Computed values

According to r2SCAN+rVV10, a Ru interstitial in 1T-hafnium disulfide (P-3m1, No. 164) has a closest ruthenium–sulfur distance, charge state +2 of 2.46 Å, a closest ruthenium–sulfur distance, charge state +1 of 2.46 Å, a closest ruthenium–sulfur distance, charge state 0 of 2.32 Å, a closest ruthenium–sulfur distance, charge state -1 of 2.31 Å and a closest ruthenium–sulfur distance, charge state -2 of 2.29 Å.